Within r2SCAN meta-GGA, SrCaZnP2 (Cmc21) (-1% isotropic strain within the (001) plane) is found to have a strain-induced change in total energy of 1.773 meV atom⁻¹ and a mean biaxial stress (tension positive) of -1.172 GPa.
La2CuO4 (Cmce) (+1.5% uniaxial strain along [010]) was studied in PET-MAD-S 1.6 (machine-learned potential), where its strain-induced change in total energy equals 1.585 meV atom⁻¹ and its axial stress under uniaxial loading (tensile positive) equals 2.553 GPa.
H6InGaN2F6 (Cm) (-1% biaxial strain in the (001) plane) was studied in DFT (PBEsol), where its strain-induced change in total energy equals 0.645 meV atom⁻¹ and its mean biaxial stress (tension positive) equals -0.608 GPa.
A15 Ti3Pt (+0.75% shear deformation between [110] and [001]) was studied in MEAM (force field), where its strain-induced change in total energy equals 0.098 meV atom⁻¹ and its stress in shear equals 0.255 GPa.
Lu3CuO6 (P-1) (+3% uniaxial strain along [010]) was studied in r2SCAN meta-GGA, where its strain-induced change in total energy equals 9.610 meV atom⁻¹ and its axial stress under uniaxial loading (tensile positive) equals 8.885 GPa.
MgPdAu6 (I4/mmm) ((001) biaxial strain, ε∥ = -2.4%, ε⊥ = 0) was studied in PET-OMat-S (machine-learned potential), where its strain-induced change in total energy equals 18.09 meV atom⁻¹ and its mean biaxial stress (tension positive) equals -7.451 GPa.
Within MACE-MPA-0 (machine-learned potential), NiAg2CuIn2 (P3m1) (-3% isotropic strain within the (0001) plane) is found to have a strain-induced change in total energy of 16.32 meV atom⁻¹ and a mean biaxial stress (tension positive) of -5.008 GPa.
alpha-lithium nitride (-2% isotropic strain within the (0001) plane) was studied in PET-OMAD-S (machine-learned potential), where its strain-induced change in total energy equals 4.499 meV atom⁻¹ and its mean biaxial stress (tension positive) equals -3.505 GPa.
Within PET-MAD-S 1.6 (machine-learned potential), SnNb2O6 (C2/c) (+4.5% biaxial strain in the (001) plane, other dimensions held) is found to have a strain-induced change in total energy of 38.37 meV atom⁻¹ and a mean biaxial stress (tension positive) of 9.514 GPa.
Within SCAN, Ca3Ga2O6 (I4/mmm) (uniaxial [100] strain of -2%) is found to have a strain-induced change in total energy of 0.936 meV atom⁻¹ and an axial stress under uniaxial loading (tensile positive) of -1.126 GPa.
B2 RhAl (Pm-3m) (+2% biaxial strain in the (110) plane, other dimensions held) was studied in PET-MAD-S 1.6 (machine-learned potential), where its strain-induced change in total energy equals 13.16 meV atom⁻¹ and its mean biaxial stress (tension positive) equals 7.606 GPa.
Ga4SnSb2Te (Fmm2) (+1.6% biaxial strain in the (001) plane) was studied in DFT (PBEsol), where its strain-induced change in total energy equals 3.364 meV atom⁻¹ and its mean biaxial stress (tension positive) equals 1.135 GPa.